DFT results

We ran band alignment (HSE06, as a correction to r2SCAN+rVV10) on Mg4MnTe5 (2 1 0) (#82) (against: CdTe) and found that its barrier for electrons from CdTe by HSE06 at the most stable face is 1.06 eV, its barrier for holes from CdTe by HSE06 at the most stable face is 0.36 eV and its limiting barrier from CdTe by HSE06 is 0.36 eV.

We ran band alignment (HSE06, as a correction to r2SCAN+rVV10) on K2Ba2MgHf2O5F6 (0 0 1) (#129) (against: CdTe) and found that its barrier for electrons from CdTe by HSE06 at the most stable face is 4.62 eV, its barrier for holes from CdTe by HSE06 at the most stable face is -0.98 eV and its limiting barrier from CdTe by HSE06 is -0.98 eV.

When BiTiSbO6 (0001) (#149) (against: CdTe) is calculated with band alignment (HSE06, as a correction to r2SCAN+rVV10), the barrier for electrons from CdTe by HSE06 at the most stable face is 1.61 eV, the barrier for holes from CdTe by HSE06 at the most stable face is -0.09 eV and the limiting barrier from CdTe by HSE06 is -0.09 eV.

When NaDyO2 (1 0 0) (#141) (against: CdTe) is calculated with band alignment (HSE06, as a correction to r2SCAN+rVV10) (remark: 4f levels left out), the barrier for electrons from CdTe by HSE06 at the most stable face is 4.55 eV, the barrier for holes from CdTe by HSE06 at the most stable face is -0.25 eV and the limiting barrier from CdTe by HSE06 is -0.25 eV.